Within HSE06+D3(BJ), a neutral S vacancy (site 1 of 7) in W3NbS7Te in P3m1 (36-atom cell) is found to have a near-Fermi-level density of states (DOS, window half-width ≈ 0.4 eV) of 0.192 states/eV per atom. A neutral native Hf interstitial in In2Hf in P4/mmm (24-atom cell) was studied in r2SCAN+D3(BJ), where its near-Fermi-level density of states (DOS, window half-width ≈ 0.4 eV) equals 0.578 states/eV per atom. Within DFT (LDA), AlCo7 in Fm-3m is found to have a near-Fermi-level density of states (DOS, window half-width ≈ 0.4 eV) of 1.514 states/eV per atom, a spin polarization near E_F of -44.07 % and a largest local magnetic moment (spin contribution) of 1.364 μ_B. A neutral Ni antisite on the vanadium site in GaNiV in I4mm (27-atom cell) was studied in r2SCAN+rVV10, where its near-Fermi-level density of states (DOS, window half-width ≈ 0.4 eV) equals 0.757 states/eV per atom. A neutral S vacancy (5-fold site) in Sn4S5 in I4/m (36-atom cell) was studied in hybrid DFT (HSE06), where its near-Fermi-level density of states (DOS, window half-width ≈ 0.4 eV) equals 0.047 states/eV per atom. Within DFT (r2SCAN), Sb substituting for Ge in CaAu2Ge2 in I4/mmm (1 in 10) is found to have a near-Fermi-level density of states (DOS, window half-width ≈ 0.4 eV) of 0.283 states/eV per atom. CGeSi3 in Imm2 was studied in DFT (r2SCAN), where its near-Fermi-level density of states (DOS, window half-width ≈ 0.4 eV) equals 0.055 states/eV per atom. Os replacing Ru in RuV2 in I4/mmm (1 in 9) was studied in HSE03, where its near-Fermi-level density of states (DOS, window half-width ≈ 0.4 eV) equals 0.602 states/eV per atom.